DFT results

formula	symmetry	case	functional	total magnetic moment per atom [Bohr magnetons per atom]
cubic K2CrF6	Fm-3m	-	GGA-PBEsol	0.22
Mn3Sn	-	slab model of the (0001) surface, around 8 angstroms thick, outermost manganese swapped out for titanium	GGA-PBE	0.45